Simulation summary

* Ti3TaSn2 (space group P-3m1), (10-10) surface, 16.1 Å film: DFT-r2SCAN work function 4.22 eV
* CsReF6 (space group R-3), (11-20) surface, 12.1 Å film: DFT-PBEsol work function 5.48 eV
* ZrReS4 (space group C2/m), sheet, 1 layer: DFT-r2SCAN work function 5.82 eV
* hexagonal titanium niobium carbide TiNb2C (space group #194), (10-10)-oriented surface, thickness t = 13.3 Å: DFT-PBEsol work function 3.62 eV
* nickel gold tin antimonide NiAuSnSb, (11-20) thin film, ca. 10 Å thick, in the ordered crystal's own setting: DFT-PBEsol work function 4.59 eV
* cubic Mg-Zr-Pd-Zn compound MgZrPdZn (space group #216), (110)-oriented surface, thickness t = 9.2 Å: DFT-r2SCAN work function 3.93 eV
* tetragonal Fe-Co-Pt-Ni compound Fe2CoPtNi2 (space group #99), (110)-oriented surface, thickness t = 5.5 Å: HISS work function 4.43 eV
* monoclinic NbHfS2Te2 (space group #10), isolated sheet, 2L: rVV10 work function 4.85 eV
* tetragonal strontium nickel germanide SrNi2Ge2 (space group #139), (101)-oriented surface, thickness t = 15.3 Å: vdW-DF2 work function 4.49 eV
* rhombohedral Ti (titanium) (space group #166), (11-20)-oriented surface, thickness t = 7.2 Å: DFT-PBEsol work function 3.36 eV; vs expt.: Ti (P63/mmc): work function = 4.3 eV
* Ti3W4 (space group R-3m), (0001) surface, 12.7 Å film: DFT-r2SCAN work function 4.54 eV
* monoclinic vanadium aluminum germanide V8AlGe2 (space group #12), (001)-oriented surface, thickness t = 5.6 Å: r2SCAN+D3(BJ)-ATM (remark: doubtful: a missing or small moment may come from starting with too little spin, or none) work function 3.65 eV